First-principles data

Cu5PS4Cl2 [Amm2] by MACE-MPA-0 (machine-learned potential) => E_f -0.30 eV/atom
PdCo2Sn4 [R-3m] by PET-OMat-S (machine-learned potential) => E_f -0.16 eV/atom
VGaGe [P3112] by MS1 (remark: doubtful: it includes the strain energy of another functional's geometry) => E_f -0.21 eV/atom
Hg5SnSe5Te [Pmm2] by PBEsol+D3 => E_f -0.15 eV/atom
VWAs2 [Pmc21] by MACE-MPA-0 (machine-learned potential) => E_f -0.26 eV/atom
InGeO3 [P-31m] by PBEsol => E_f -1.57 eV/atom
Cu2CdSnTe4 [I-42m] by PET-OMat-S (machine-learned potential) => E_f -0.23 eV/atom
WAs2 [Cmc21] by WC (remark: doubtful: it includes the strain energy of another functional's geometry) => E_f -0.05 eV/atom
Sr2PtZn3Ga4 [P-4m2] by PBEsol => E_f -0.46 eV/atom
Pt5Sn2 [P4/mmm] by PBEsol => E_f -0.37 eV/atom
Ti8Ru3Cu5 [P4mm] by mBEEF (remark: doubtful: it includes the strain energy of another functional's geometry) => E_f -0.19 eV/atom
RbAlAsH [P63mc] by RPA@r²SCAN => E_f -0.61 eV/atom
Ru2CoPt4Al [P4/mmm] by r²SCAN (remark: not the ground state) => E_f -0.24 eV/atom
Gd3InO [Pm-3m] by HSE06 (remark: doubtful: it includes the strain energy of another functional's geometry) => E_f -1.42 eV/atom
Hg3Al2Se6 [R3] by HSE06 => E_f -0.60 eV/atom
Pb4Sn4SeTe7 [R3m] by PBEsol => E_f -0.35 eV/atom
Pt2Ni2Ge3Si [Pm] by TPSS (remark: doubtful: it includes the strain energy of another functional's geometry) => E_f -0.44 eV/atom
SrPdPb3 [I4mm] by OFR2 => E_f -0.42 eV/atom
NaBaZrNbO6 [F-43m] by LDA (remark: doubtful: it includes the strain energy of another functional's geometry) => E_f -3.22 eV/atom
ZrPt2S4Se2 [P3m1] by rev-vdW-DF2 => E_f -0.80 eV/atom
Mg8Ag6AlIn [I4/mmm] by r²SCAN+SOC (remark: doubtful: it includes the strain energy of another functional's geometry) => E_f -0.16 eV/atom
MgY2O4 [Cmce] by MS1 => E_f -3.35 eV/atom
W2MoO6 [P-31m] by RPA@r²SCAN => E_f -1.84 eV/atom
InAl2As3 [Cc] by PBEsol => E_f -0.35 eV/atom
TaIr [Pm-3m] by RPA@PBEsol (remark: doubtful: it includes the strain energy of another functional's geometry) => E_f -0.30 eV/atom
Mg2Cd3Se3Te2 [R3m] by r²SCAN+D3(BJ) (remark: doubtful: it includes the strain energy of another functional's geometry) => E_f -0.88 eV/atom
Cu4LiAl [C2/m] by HSE06 => E_f -0.13 eV/atom
Cd3Hg3Se5Te [C2/m] by PBEsol => E_f -0.25 eV/atom
PtCd3 [I4/mmm] by BLYP => E_f -0.15 eV/atom
Li2CdTe2 [P21/m] by r²SCAN => E_f -0.79 eV/atom
WAlSe4 [Pmmm] by vdW-DF2 (remark: doubtful: it includes the strain energy of another functional's geometry) => E_f -0.24 eV/atom
Hf2TaMn3 [R-3m] by r²SCAN => E_f -0.11 eV/atom